{"compound": "Ba3Hf2O7", "space_group": "I4/mmm", "system": "Nb at the Hf position (NbHf)", "method": "r²SCAN with HSE06 band edges", "remark": "further charges may be stable", "N_unpaired (q = +1)": 0.00, "N_unpaired (q = 0)": 1, "N_unpaired (q = -1)": 2, "N_unpaired (q = -2)": 3}